## V_O with 2 added H near the a-Al2O3/a-In3GaZn2O8 interface, 5.2 Å deep in a-Al2O3, measured from interface 1
r2SCAN results
remark: one site in one model; a nearby site is lower; a lower state of another sort isn't counted; a lower structure may be missing; the passivant doesn't stay bonded at the defect; not checked against measurements
passivation reaction energy (negative if exothermic) exchanging atoms with H2 molecules (Fermi level at mid-gap of amorphous In3GaZn2O8): -1.16 eV

## gas-phase reaction Si(CH3)3(N(C(CH3)(NCH(CH3)2))(CH(CH3)2)) → CH3CH(CH3)NC(CH3)NC(CH3)CH3 + SiH(CH3)3
transition-state theory on ωB97M-V//PBE0-D3(BJ) with Lindemann falloff results
remark: this method missed its lab check on main-group rates
log10 of the rate constant in s⁻¹ (300 °C, in 100 Pa of N2): -9.1

## am-InGaZnO4, O atom (bonded to 1 In, 1 Ga and 1 Zn; 2.87 Å from the defect) at an O vacancy (charge 0; the missing O was bonded to 2 In, 1 Ga and 1 Zn; nearest metals Ga at 1.4 Å, In at 2.0 Å, Zn at 2.5 Å, In at 2.7 Å and Zn at 3.2 Å)
r2SCAN results
remark: such values missed their lab check; a learned potential made the glass
quadrupole coupling C_Q of ¹⁷O: 5.09 MHz
field-gradient asymmetry η: 0.26

## gas-phase reaction Ru(CO)4(PMe3) → Ru(CO)4 + PMe3
PBE0-D3(BJ) results
remark: this method missed its lab check
bond dissociation enthalpy at 298 K: 199.5 kJ/mol
reaction entropy at 298 K and 1 bar: 184 J/(mol K)

## hexagonal La2O3 (space group P-3m1), Br on O's site, on the 1a site with 6 La + 6 O neighbours at a mean 2.94 Å, with the pure elements as reservoirs
rev-vdW-DF2 with HSE06 band edges results
remark: a lower state may be missing; not checked against measurements
formation energy with Fermi level in mid gap: 2.96 eV
most stable charge with Fermi level in mid gap: 1 e

## clean Mo(110) surface, reaction AcOH → C2H3O2* + H* (by C-H scission; AcOH = acetic acid), 1.12 nm² of surface per supercell
r²SCAN+rVV10 results
remark: this method missed its lab check on barriers
transition-state energy (relative to the separated reactants): -1.24 eV

## clean Ru(0001) surface, bis(ethylbenzene)molybdenum adsorbed, 1.01 nm² of surface per supercell
r²SCAN+rVV10 results
remark: crowded by its periodic images; the adsorbed molecule has a nearly broken bond
change in the cell's dipole moment on adsorption (positive if its positive end points outward): 0.97 e Å
change in work function on adsorption: -1.78 eV
zero-point correction to the adsorption energy: -0.24 eV
harmonic entropy of adsorption (250 °C, 1 bar): -204 J/(mol K)

## gaseous SnMe3(NCO), name: (isocyanato)trimethyltin
B2GP-PLYP-D3(BJ)//ωB97X-D3(BJ) results
remark: not checked against measurements
vertical ionization energy: 9.96 eV
adiabatic ionization energy: 9.12 eV
adiabatic electron affinity: 0.12 eV
anion vertical detachment energy: 1.99 eV

## hydroxylated monoclinic ZrO2(-111) facet bearing 4.5 bridging OH groups per square nanometer, reaction [C6H6N]* + MoCl5 → Cl* + [C6H6N]MoCl4 at a full inhibitor layer of aniline (bound by aniline + OH* → C6H6N* + H2O; 2.3 per nm²), less one molecule per cell,, 1.33 nm² of surface per supercell
optB88-vdW//r²SCAN+rVV10 results
remark: not checked against measurements; other bonds change too
reaction energy (from the separated reactants to the separated products): -0.37 eV

## vapor-phase reaction of Co(acac)2 with AlH3 to form CoH(acac) and AlH2(acac), acac: acetylacetonate
ωB97X-D3(BJ) results
reaction entropy at 298 K and 1 bar: 34.7 J/(mol K)
zero-point contribution to the reaction enthalpy: 5.6 kJ/mol

## clean Cu(111) surface, reaction Si(nPr)(OMe)3 → Si(nPr)(OMe)2* + OMe* (Si(nPr)(OMe)3 = trimethoxy(propyl)silane), 1.48 nm² of surface per supercell
optB88-vdW//r²SCAN+rVV10 results
remark: r2SCAN+rVV10 missed its lab check on barriers
activation barrier (from the adsorbed state): 1.25 eV
transition-state energy (relative to the separated reactants): 0.16 eV

## gas-phase ion-pair formation e⁻ + SiMe3(Me-amd) → SiMe2(Me-amd)⁺ + CH3⁻ + e⁻, Me-amd: N,N'-dimethylacetamidinato
r²SCAN-D4//ωB97X-D3(BJ) results
remark: not checked against measurements
thermochemical threshold energy at 0 K: 7.51 eV